initially bare AlN(10-10), after adsorbing 2.2 HCl per nm², reaction HCl(g) → HCl(surface, split or whole), 0.93 nm² cell | r2SCAN+rVV10 (remark: not checked against measurements) | average reaction energy from zero to this coverage: -3.71 eV | mean reaction energy between 1.1 nm⁻² and this coverage: -3.93 eV
w-ZnO(10$\bar{1}$0) (wurtzite) following HBr adsorption on the clean surface to θ = 3.0 nm⁻², reaction HBr(g) → HBr(surface, split or whole), 1.34 nm² supercell | HSE06//r2SCAN+rVV10 (remark: not checked against measurements) | average reaction energy from zero to this coverage: -2.32 eV | mean reaction energy between 1.5 nm⁻² and this coverage: -2.30 eV
initially bare anatase TiO2(101), after replacing 3.4 O per nm² by 2 F each, reaction O(surface) + F2(g) → 2 F(surface) + 1/2 O2(g), 1.16 nm² cell | rev-vdW-DF2//r2SCAN+rVV10 (remark: not checked against measurements) | average reaction energy from zero to this coverage: -4.30 eV
monolayer MoS$_2$ with 5.7 S per nm² replaced by F, reaction S(surface) + HF(g) + 1/2 H2(g) → F(surface) + H2S(g), 1.40 nm² supercell | r2SCAN+rVV10 (remark: not checked against measurements; a rebuilt layer, which a real surface needn't reach) | average reaction energy from zero to this coverage: 1.51 eV | mean reaction energy between 2.9 nm⁻² and this coverage: 1.05 eV
initially bare GaAs(110), after adsorbing 5.9 Cl per nm², reaction Cl(g) → Cl(surface), 1.35 nm² cell | RPBE//r2SCAN+rVV10 (remark: r2SCAN+rVV10 missed its lab check on metals; a rebuilt layer, which a real surface needn't reach) | average reaction energy from zero to this coverage: -2.84 eV
aluminum (110) surface, bare before adsorption, with 1.1 × 10¹⁴ N atoms/cm² adsorbed, reaction NH3(g) → N(surface) + 3/2 H2(g), 0.90 nm² supercell | rev-vdW-DF2//r2SCAN+rVV10 (remark: r2SCAN+rVV10 missed its lab check) | average reaction energy from zero to this coverage: -0.41 eV
hydroxylated β-Ga2O3(010), with 5.8 terminal OH and 5.8 bridging OH per nm², after adsorbing 4.4 HF per nm², reaction HF(g) → HF(surface, split or whole), 1.37 nm² cell | HSE06//r2SCAN+rVV10 (remark: not checked against measurements) | average reaction energy from zero to this coverage: -1.06 eV | mean reaction energy between 2.9 nm⁻² and this coverage: -1.11 eV
Si$_{0.5}$Ge$_{0.5}$(100)-(2×1), with one H on each dimer atom, after replacing 6.5 H per nm² by F, reaction H(surface) + 1/2 F2(g) → F(surface) + 1/2 H2(g), 1.23 nm² supercell | r2SCAN+rVV10 (remark: this method missed its lab check on metals; a rebuilt layer, which a real surface needn't reach; one random arrangement of the alloy) | average reaction energy from zero to this coverage: -3.62 eV
initially clean α-MoO$_3$(010) after 1:2 replacement of oxygen by fluorine (3.1 O nm⁻² replaced), reaction O(surface) + 2 HF(g) → 2 F(surface) + H2O(g), 1.29 nm² supercell | RPA@PBEsol//r2SCAN+rVV10 (remark: not checked against measurements; a rebuilt layer, which a real surface needn't reach; the slab may be too thin) | average reaction energy from zero to this coverage: 0.02 eV
initially bare Cu(111), after adsorbing 9.1 O per nm², reaction H2O(g) → O(surface) + H2(g), 0.66 nm² cell | r2SCAN+rVV10 (remark: this method missed its lab check; a rebuilt layer, which a real surface needn't reach) | average reaction energy from zero to this coverage: 0.78 eV
4H-SiC(0001), with one H on each top Si atom, after adsorbing 12.2 H per nm², reaction H(g) → H(surface), 0.98 nm² cell | RPBE//r2SCAN+rVV10 (remark: r2SCAN+rVV10 missed its lab check on metals; a rebuilt layer, which a real surface needn't reach; on the hexagonally stacked one of this polytype's two terraces) | average reaction energy from zero to this coverage: -2.07 eV
fluorinated bixbyite In2O3(111), with 3.4 bridging F per nm², after adsorbing 1.1 HF per nm², reaction HF(g) → HF(surface, split or whole), 1.78 nm² cell | HSE06//r2SCAN+rVV10 (remark: not checked against measurements; a rebuilt layer, which a real surface needn't reach) | average reaction energy from zero to this coverage: -1.00 eV | mean reaction energy between 0.6 nm⁻² and this coverage: -1.00 eV
iridium (111) surface, bare before adsorption, with 11.8 × 10¹⁴ Br atoms/cm² adsorbed, reaction HBr(g) → Br(surface) + 1/2 H2(g), 0.76 nm² supercell | RPBE//r2SCAN+rVV10 (remark: r2SCAN+rVV10 missed its lab check; a rebuilt layer, which a real surface needn't reach) | average reaction energy from zero to this coverage: -0.11 eV
nickel (111) surface, bare before adsorption, with 9.6 × 10¹⁴ S atoms/cm² adsorbed, reaction 1/2 S2(g) → S(surface), 0.62 nm² supercell | rev-vdW-DF2//r2SCAN+rVV10 (remark: r2SCAN+rVV10 missed its lab check; a rebuilt layer, which a real surface needn't reach; its electronic state is in doubt) | average reaction energy from zero to this coverage: -2.25 eV | mean reaction energy between 6.4 nm⁻² and this coverage: -1.43 eV
ruthenium (0001) surface, bare before adsorption, with 11.9 × 10¹⁴ S atoms/cm² adsorbed, reaction 1/2 S2(g) → S(surface), 0.76 nm² supercell | rev-vdW-DF2//r2SCAN+rVV10 (remark: r2SCAN+rVV10 missed its lab check; a rebuilt layer, which a real surface needn't reach) | average reaction energy from zero to this coverage: -2.32 eV | mean reaction energy between 7.9 nm⁻² and this coverage: -0.94 eV
aminated monoclinic HfO2(001), with 3.8 bridging NH2 and 3.8 bridging OH per nm², after adsorbing 1.9 HCl per nm², reaction HCl(g) → HCl(surface, split or whole), 1.05 nm² cell | HSE06//r2SCAN+rVV10 (remark: not checked against measurements; a rebuilt layer, which a real surface needn't reach; the starting surface has a lower form) | average reaction energy from zero to this coverage: -1.66 eV | mean reaction energy between 0.9 nm⁻² and this coverage: -1.59 eV